First-principles data

Crystal, Space group, Case, Method, Remark, Result
ScNi3Al9 intermetallic, "R32, rhombohedral", -, r²SCAN, "metallic, and in good metals electrons carry most of the heat", bulk over shear modulus 1.33; longitudinal sound speed 7.80 km/s; transverse sound speed 4.78 km/s; mean sound speed 5.28 km/s; Debye temperature 631 K; minimum lattice thermal conductivity 1.6 W/(m K)
CsSbS6, P21/c, -, r²SCAN+rVV10, -, volume 28.5 Å³ per atom
Ca2ZnRuO6 (calcium zinc ruthenium oxide), "C2/m, monoclinic", -, r²SCAN, -, resistivity times mean free path along worst axis 55.0 ×10⁻¹⁶ Ω m²; spin polarisation of current 100 %
Ca2Ni3AuGe4, P-4m2, -, r²SCAN, -, bulk modulus 104 GPa
ScMn6Sn2Ge4 (scandium manganese tin germanide), "P6/mmm, hexagonal", -, r²SCAN, -, energy of formation -0.21 eV per atom
Sc2RuZn3 intermetallic, "P6_3/mmc, hexagonal", 99Ru nuclear gamma resonance (NGR) spectrum, r²SCAN, -, isomer shift against Ru metal (Ru) -0.16 mm/s; quadrupole coupling (Ru) -0.41 mm/s; field gradient Vzz (Ru) -5.33 ×10²¹ V/m²; field gradient's asymmetry (Ru) 0.00
Mg4InGa5, P4/mmm, -, r²SCAN, -, "electrons per atom (filled shells, In 5s) 1.2; band centre from the Fermi level (filled shells, In 5s) -4.65 eV; electrons per atom (filled shells, In 5p) 1.7; band centre from the Fermi level (filled shells, In 5p) -4.58 eV; electrons per atom (filled shells, Ga 4s) 1.5; band centre from the Fermi level (filled shells, Ga 4s) -5.82 eV"
Sr3SiAs4, "Pnma, orthorhombic", -, r²SCAN, -, r2SCAN gap without the coupling 1.43 eV